First-principles data

We ran rev-vdW-DF2 on Sc2BiSbSe6 in Cm (remark: doubtful: it includes the strain energy of another functional's geometry) and found that its ΔH_mix relative to ScBiSe3 (R3m) and ScSbSe3 (R3m) is -0.389 meV atom⁻¹.